Simulation summary

r2SCAN on HSE06 geometries gives the (B_Ga–N_i) defect complex in wurtzite gallium(III) nitride (P63mc, No. 186) (charge +2, spin 1/2, about Cs symmetry, nucleus: N with 1 B at 1.47 Å and 3 Ga at 1.98 to 2.12 Å, 2.41 Å from the atom with the most spin) an e²Qq/h (¹⁴N) of -1.17 MHz and a local spin population from Voronoi analysis of 0.026 electrons.

ωB97M-V//r2SCAN+rVV10 predicts that the reaction Mo(CO)6 → MoC6O6(NH2)* (in which the surface's Si-N bond parts, with what it took from the surface in brackets) at a full inhibitor layer of benzotriazole (bound by benzotriazole + NH2* → C6H4N3* + NH3; 3.4 per nm²), less one molecule per cell, on a-Si3N4 with 4.3 NH2/nm² and 4.3 NH/nm² (slab cell with a surface area of 1.16 nm²) (remark: not checked against measurements; from a constrained structure, not a true saddle; its edge-sharing tetrahedra may be unusually reactive; one patch of a glass that a learned potential made; the slab has a lower form) has a ΔE‡ relative to the separated reactants of 3.18 eV, an activation barrier relative to the adsorbed state of 3.96 eV and a change in transition-state energy on inhibition, inhibited minus uninhibited, most favourable site on each surface of 2.02 eV.

r2SCAN+rVV10 gives monoclinic (P21/c) Hf0.5Zr0.5O2 with Ga on 3.12% of the cation sites and Ta on 3.12% of the cation sites (stress-free, one quasi-random Hf15Zr15GaTaO64 cell) (remark: not checked against measurements) a minimum pseudocubic lattice parameter of 5.098 Å, an intermediate pseudocubic lattice constant of 5.185 Å and a pseudocubic long-axis length of 5.277 Å.

r2SCAN+rVV10 gives the reaction O-H* + SiCl4 → O-SiCl3* + HCl (first ligand exchange) on Si(100)-(2×1), with one OH and one H on each dimer, and every OH on the same side of the row (1.18 nm² cell) (remark: this method missed its lab check on barriers) an activation energy Ea measured from the adsorbed state of 0.57 eV, a saddle-point energy relative to the reactant asymptote of 0.20 eV, a transition-state energy relative to the adsorbed products of 0.97 eV and an overall barrier height including desorption, max(Ej − Ei) over all states i and later states j of 0.57 eV.

HISS gives Pt_Si in low quartz (silicon dioxide) (spin state with total moment 2 μB for defect charge 0 and 1 μB for defect charge -1) a configuration-coordinate difference ΔQ between the q = 0 and q = -1 equilibrium geometries of 3.99 amu^½ Å and a maximum atomic displacement between charge states 0 and -1 of 0.53 Å.

DFT (r2SCAN) predicts that an In atom (bonded to 5 O; to 6 O without the defect; 2.66 Å from the defect) (the higher in shift of 2 such) at an O vacancy (charge +2; the missing O was bonded to 4 In; nearest metals In at 2.4 Å, Ga at 2.4 Å, In at 2.6 Å, In at 2.7 Å and In at 2.7 Å) in a-InGaZnO (In:Ga:Zn = 3:1:1) (remark: not checked against measurements; a learned potential made the glass; the structure isn't a minimum in HSE06; without the cell's charged background, about 0.2 eV higher per unit of positive charge; with the core hole its sign may differ) has a ΔEB(In 1s, initial state) with respect to the pristine-film In average of 0.65 eV and an initial-state contribution to the In 1s binding energy shift, referenced to the same atom with no defect present of 0.41 eV.

r2SCAN+rVV10//rev-vdW-DF2 gives Zn(Me-amd)(C2H5) adsorbed on Ni(111) (Me-amd: N,N'-dimethylacetamidinate) (remark: the same calculation in rev-vdW-DF2 missed its lab check; some starts fell apart, so it may be short-lived) a ΔE_ads (negative for stable adsorption) of -2.89 eV and a formation energy referenced to solid Zn and gas-phase CH4, NH3 and H2 of 4.62 eV.

HSE06 + transition-state theory with a kT/h prefactor gives near-interface regular Si–O bond, a-La2O3 on a-SiO2 (2.7 Å into the amorphous SiO2 from interface 1, total charge 0, reaction: Si-O + H2 → Si-H + H-O) (remark: one path at one site in one model; may include a change elsewhere in the stack; not checked against measurements) a log10(k_forward [s⁻¹]), ZPE included, at 125 °C of -10.2, a log10(k_forward [s⁻¹]), ZPE included, at 400 °C of -0.5, a log10 of the backward rate constant in s⁻¹, including ZPE correction, at 125 °C of -8.9 and a log10 of the backward rate constant in s⁻¹, including ZPE correction, at 400 °C of 0.3.

scalar-relativistic LDA predicts that the N + Na system (two neutral atoms in free space) (lowest-lying state found, central collision (b = 0), energy in the centre-of-mass frame) (remark: not checked against measurements) has a distance of closest approach r0 at E = 1000 eV of 0.2764 Å and a distance of closest approach r0 at E = 3000 eV of 0.1522 Å.

DFT (PBEsol) predicts that N on S's site next to Ta on Mo's site in 2H-MoS2 (P63/mmc) (2H polytype, at the measured lattice, charge 0, Cs symmetry, local vibrational mode: the 2nd highest of 4) has a harmonic wavenumber of 594 cm^-1.

hybrid DFT (HSE06) predicts that v_Hf in hafnium orthosilicate (I41/amd, No. 141) (charge -1, spin 1/2, about C1 symmetry, nucleus: Si with 4 O at 1.63 Å, 3.45 Å from the atom with the most spin) (remark: this charge is never the stable one) has a local spin population from Voronoi analysis of 0.000 electrons.

transition-state theory on r2SCAN-D4//PBE0-D3(BJ) gives the gas-phase reaction SnH3(iBu) → SnH4 + Me2C=CH2 (remark: not checked against measurements) a log10 of the high-pressure-limit rate constant in s⁻¹ at 200 °C of -19.3, a log10 of the high-pressure-limit rate constant in s⁻¹ at 300 °C of -13.6 and a log10 of the high-pressure-limit rate constant in s⁻¹ at 400 °C of -9.6.

PBE0-D3(BJ)//ωB97X-D3(BJ) predicts that formation of a rearranged CF3CH2⁺ ion via e⁻ + CH2FCF3 → CF3CH2⁺ + F + 2e⁻ in the gas phase (parent molecule: 1,1,1,2-tetrafluoroethane) has a thermochemical threshold Eth(0 K) of 13.53 eV.

r2SCAN+rVV10 predicts that a surface Ni atom (bonded to H and 4 Si, and to Si of the adsorbate; 0.2 Å above the adsorbate-free surface's top heavy atom; one of 2 alike) beside intact adsorbed Si2H6 on pristine NiSi(010) in the Pnma setting with b as the smallest lattice parameter (θ = 0.89 nm⁻²) (remark: the thin slab distorts; the surface is metastable, as it has a lower form; at best metastable, as a reacted form is lower) has a bonded Ni–H distance of 1.60 Å, a shortest Ni-Si bond distance of 2.26 Å, a Ni-Si bond length (max) of 2.37 Å and a nickel–silicon bond distance to the adsorbate of 2.34 Å.

DFT (r2SCAN) gives chromium replacing ruthenium at the fault corresponding to the peak of the [001](110) GSFE curve of ruthenium monoaluminide (Pm-3m, No. 221) (remark: this method probably overstates the magnetism) a μ(Cr) at the nearest site to the fault plane of 3.33 Bohr magnetons and a local magnetic moment on Cr in the bulk-like region away from the fault of 3.12 Bohr magnetons.

ωB97X-D3(BJ) predicts that an intermediate of the gas-phase ligand exchange Ru(MeCp)2 + AlH3 → RuH(MeCp) + AlH2(MeCp) (S = 0, new bonds formed and old bonds not yet broken) has a Ru-C internuclear distance for the bond broken in going from reactants to products of 2.31 Å, a Mayer bond order of the Ru–C bond broken in the reaction of 0.89, an Al-H internuclear distance for the bond broken in going from reactants to products of 1.80 Å, a Mayer bond order of the Al–H bond broken in the reaction of 0.46, a d(Ru–H) for the bond formed by the reaction of 1.68 Å and a Ru-H Mayer bond order (bond formed by the reaction) of 0.48.